La3Rh2In3 (010) surface (space group C2/m), 7.2-Å-thick slab
functional: DFT (PBEsol)
E_vac − E_F: 3.43 eV

Zr6RuBi2 (space group P31m), neutral point defect Zr_Bi, 27 atoms per supercell, pure elements as reference
functional: SevenNet-l3i5 (machine-learned potential)
defect formation energy: 1.58 eV